Computed values

[r²SCAN+rVV10] Al(001) on MgF2(100) (rutile structure) (remark: this method failed a lab check: a work of adhesion's change between two substrates): work of separation = 0.20 J/m², work of adhesion (at most twice the metal's surface energy) = 0.20 J/m², contact angle = 146 degrees
[r²SCAN with hybrid band edges] 1L-WSe2–a-B0.8Ba0.2O1.4 interface (remark: a learned potential made the glass; this method failed its lab check): electron barrier = 2.662 eV, hole barrier = 3.962 eV